Crystal  Case  Theory  Result
B1 MgO  boron-titanium pair (B_Mg–Ti_Mg), net charge +2, C1 with pseudo-Cs symmetry  PBEsol at r²SCAN's lattice  ⟨d(B–O)⟩ over 3 O neighbors of the defect B 1.412 Å
low quartz (SiO2)  boron-boron pair (B_Si–B_Si), q = -1, point group C1  PBEsol at r²SCAN's lattice  avg. B–O separation (3 O neighbours, B of the defect nearer to its closest O) 1.456 Å; avg. B–O separation (3 O neighbours, B of the defect more distant from its closest O) 1.458 Å